Simulation summary

crystal & space group & functional & result \\
\hline
Mg12O11 & P4/mmm & r2SCAN & Wulff-shape surface energy Σγ_hkl A$_{hkl}$/ΣA_hkl 0.77 J m⁻²; fractional area of the dominant set of symmetry-equivalent faces on the Wulff polyhedron 51 %; equilibrium crystal shape (ECS) flatness 1.96; elongation of the Wulff shape 1; degree of sphericity of the equilibrium crystal habit 0.76; E$_f$ of a 5 nm nanoparticle -2.721 eV atom⁻¹ \\
Pd$_5$Hg & Cm & LDA & incompressibility 205 GPa \\
Mg$_{35}$Se & P-6m2 & r2SCAN & volume 22.3 Å³/atom \\
TaWPt & P4/nmm & revTPSS & volume 16.2 Å³/atom \\